compound & system & functional & remark & result \\
\hline
O₃ on the Ge(100)-(2×1):Cl surface, one Cl on every dimer atom & non-dissociative adsorption, θ = 0.78 nm⁻² & r2SCAN+rVV10 & distant slab atoms move, so it may depend on the cell's size; at best metastable, as a reacted form is lower in r2SCAN+rVV10; a bond of the surface opens & shortest bond from adsorbate O to surface Ge 1.85 angstrom; largest O-O bond length change upon adsorption 0.208 angstrom \\
atomic O adsorbed on fluorinated rutile GeO2(110), with 5.6 terminal F and 5.6 bridging F per nm² & coverage 0.93 per nm² & r2SCAN+rVV10 & - & shortest bond from adsorbate O to surface Ge 1.77 angstrom; shortest bond from adsorbate O to surface O 1.44 angstrom \\
O₃ on clean Si₀.₅Ge₀.₅(100), p(2×2) reconstruction with asymmetric (buckled) dimers & non-dissociative adsorption, θ = 0.82 nm⁻² & r2SCAN+rVV10 & one random arrangement of the alloy; at best metastable, as a reacted form is lower in r2SCAN+rVV10 & shortest bond from adsorbate O to surface Ge 1.87 angstrom; shortest bond from adsorbate O to surface Si 1.69 angstrom; largest O-O bond length change upon adsorption 0.268 angstrom \\